Mo1 N4 Sr3 (Pmn21)
functional: HSE
calculated smallest direct band-gap energy E_g,dir: 3.31 eV
calculated band gap including spin-orbit coupling: 3.19 eV